Simulation summary

Measurements on HfO2 (phase not stated) find an electron affinity of 2.5 eV.
Q: What does revPBE give for the (100) surface of HfO2 (space group P42/nmc) (10.7 Å film)?
A: The CBM depth below vacuum is 1.67 eV.